DFT results

ordered Ga0.75Al0.25N (R3m, No. 160), (11-20) surface plane, 4.7-Å-thick slab by optB88-vdW (remark: doubtful: it includes the strain energy of another functional's geometry) -> surface energy σ 2.3 J m-2
In4PAs3 (Pmn21), (100) surface, 10.7 Å film by r²SCAN -> surface energy σ 0.6 J m-2
BeHg5Te6 (Cm), (010) surface, 6.7 Å film by SCAN+rVV10 (remark: doubtful: it includes the strain energy of another functional's geometry) -> surface energy σ 0.2 J m-2
ScAlGe (P4/nmm), (100) surface, 11.6 Å film by r2SCAN+SOC -> surface energy σ 1.2 J m-2
Ga5 Mn2 (P4/mbm, No. 127), (100) surface plane, 4.3-Å-thick slab by LDA (remark: doubtful: it includes the strain energy of another functional's geometry) -> surface energy σ 1.6 J m-2
BeZn2SSe2 (Imm2), (100) surface, 7.6 Å film by r²SCAN -> surface energy σ 0.4 J m-2
InGa2Sb3 (Cmc21), (010) surface, 11.4 Å film by r²SCAN -> surface energy σ 0.4 J m-2
GaO (Immm), (010) surface, 9.9 Å film by r²SCAN -> surface energy σ 0.6 J m-2
Au2 Cu1 Sn4 (C2/m, No. 12), (001) surface plane, 17.6-Å-thick slab by r2SCAN+D3(BJ)-ATM (remark: doubtful: it includes the strain energy of another functional's geometry) -> surface energy σ 0.7 J m-2
Ag2 Al2 Sr1 (I4/mmm, No. 139), (100) surface plane, 4.3-Å-thick slab by PBEsol -> surface energy σ 1.0 J m-2
Co3 Fe2 Ge1 (P-3m1, No. 164), (10-10) surface plane, 10.3-Å-thick slab by r²SCAN -> surface energy σ 2.4 J m-2
Ru1 Se4 W2 (P-1, No. 2), (010) surface plane, 13.2-Å-thick slab by PET-OMAD-S (machine-learned potential) -> surface energy σ 0.3 J m-2
ordered W0.5Mo0.5Ge2 (Cmmm, No. 65), (010) surface plane, 8.2-Å-thick slab by r²SCAN -> surface energy σ 1.6 J m-2
Ti1 V3 (P4/nmm, No. 129), (100) surface plane, 4.5-Å-thick slab by MEAM (force field) -> surface energy σ 2.8 J m-2
Ca1 F6 Tc1 (Fm-3m, No. 225), (001) surface plane, 8.3-Å-thick slab by PBEsol -> surface energy σ 0.3 J m-2
Co1 Ir8 Rh2 (C2/m, No. 12), (001) surface plane, 5.8-Å-thick slab by HSE06 (remark: doubtful: it includes the strain energy of another functional's geometry) -> surface energy σ 3.0 J m-2
Ba1 Pt1 (P63/mmc, No. 194), (11-20) surface plane, 7.5-Å-thick slab by HSE06 (remark: doubtful: it includes the strain energy of another functional's geometry) -> surface energy σ 0.7 J m-2
La5InSe4 (I4/m), (100) surface, 9.7 Å film by BEEF-vdW (remark: doubtful: it includes the strain energy of another functional's geometry) -> surface energy σ 0.8 J m-2
Au2 Cu1 (I4/mmm, No. 139), (001) surface plane, 5.7-Å-thick slab by EAM (force field) -> surface energy σ 1.1 J m-2
V5Cr (Cmmm), (100) surface, 10.4 Å film by PET-OMat-S (machine-learned potential) -> surface energy σ 2.5 J m-2
Ge1 Ru3 Si2 (P4/mmm, No. 123), (110) surface plane, 4.2-Å-thick slab by r²SCAN -> surface energy σ 1.7 J m-2
Co1 Ir8 (I4/mmm, No. 139), (100) surface plane, 12.1-Å-thick slab by r²SCAN (remark: doubtful) -> surface energy σ 3.0 J m-2
Ge1 Sb2 Ti5 (I4/mcm, No. 140), (101) surface plane, 11.5-Å-thick slab by PET-OMat-S (machine-learned potential) -> surface energy σ 1.3 J m-2
Co1 Cu2 Ni3 (Pmn21, No. 31), (100) surface plane, 6.2-Å-thick slab by PET-OMat-S (machine-learned potential) -> surface energy σ 2.2 J m-2
Co8 Pt3 (C2/m, No. 12), (100) surface plane, 11.7-Å-thick slab by PBEsol -> surface energy σ 2.9 J m-2
Pd2 Si1 Yb1 (Pnma, No. 62), (010) surface plane, 10.3-Å-thick slab by PET-OMat-S (machine-learned potential) -> surface energy σ 1.6 J m-2
Co1 Fe1 Ni3 (Cmcm, No. 63), (001) surface plane, 3.5-Å-thick slab by MACE-MPA-0 (machine-learned potential) -> surface energy σ 2.2 J m-2
Au1 Ga5 Ti6 (Immm, No. 71), (001) surface plane, 11.8-Å-thick slab by r²SCAN -> surface energy σ 1.6 J m-2
Ga1 Ge1 Pt1 (F-43m, No. 216), (110) surface plane, 8.4-Å-thick slab by MACE-MPA-0 (machine-learned potential) -> surface energy σ 0.8 J m-2
NiAs-type aluminum monophosphide, (10-10) surface plane, 9.3-Å-thick slab by PET-OMat-S (machine-learned potential) -> surface energy σ 0.9 J m-2
Ag2 Ca1 Ge1 Si1 (I4mm, No. 107), (100) surface plane, 6.4-Å-thick slab by SevenNet-l3i5 (machine-learned potential) -> surface energy σ 0.8 J m-2
wurtzite cadmium(II) selenide, (10-10) surface plane, 3.7-Å-thick slab by r2SCAN+D4 (remark: doubtful: it includes the strain energy of another functional's geometry) -> surface energy σ 0.4 J m-2